DFT results

Compound  Space group  Case  Functional  Remark  Result
orthorhombic NiFeB2  Pmn2_1  (001) biaxial strain, ε = +1%  SevenNet-0 (machine-learned potential)  -  volume per atom 8.1 Å³ per atom
Ru2AsS  Pmm2  -  DFT (PBEsol)  doubtful: it includes the strain energy of another functional's geometry  formation energy from the elements -0.03 eV per atom
Pb6SnS7  R-3  -  hybrid DFT (HSE06)  -  calculated band-gap energy 0.54 eV
FePdCo2  I4/mmm  +2.4% biaxial strain in the (001) plane  WC  -  magnetic moment 1.63 μB per atom